Within transition-state theory on r²SCAN+rVV10 (no better than guessing on published processes), the initial uptake of tricarbonyl(trimethylenemethane)ruthenium after the inhibitor (dimethylamino)trimethylsilane (100 Pa; a layer with a one-molecule gap in each cell wherever it stays) on bare Co(0001) vs. a-SiO2 (4.1 OH/nm²) (at 10 Pa precursor) (remark: this method missed its lab check on sticking probabilities; first steps on ideal surfaces, not a film's selectivity; one patch of a glass that a learned potential made; the limits are for a further step that takes 1 s or no time; the reference surface relaxed to a lower form; the slab has a lower form; this approach missed its lab check on selectivity; uptake on Co(0001) may be too high; uptake on SiO2 is rough) is found to have a lower bound on log10 of the ratio of uptake rates, Co(0001) to SiO2, at 250 °C of 15.7 and an upper limit of the log10 uptake-rate ratio Co(0001)/SiO2 at 250 °C of 17.4.